Calculated properties

InZr3F15 (R-3c) by r2SCAN → non-SOC r2SCAN band gap 6.35 eV
Ca2Ag (P-62m) by r2SCAN → reflectivity at 450 nm 65 %, reflectivity at 550 nm 75 %, reflectivity at 633 nm 75 %, reflectivity at 650 nm 75 %